Computed values

r²SCAN+rVV10 shifted to the HSE06 gap gives C$_{10}$H$_{10}$Cl$_2$N$_2$ [C2/c, monoclinic] a threshold energy for direct absorption of 1 per micrometer of 2.98 eV, a calculated absorption onset energy minus bandgap of 0.02 eV, a threshold energy for direct absorption of 10 per micrometer of 3.09 eV, a linear absorption coefficient (direct transitions, 589 nm) of 0.00 per μm and an ideal solar cell efficiency η (thickness L = 0.5 μm, direct absorption) of 4.7 %.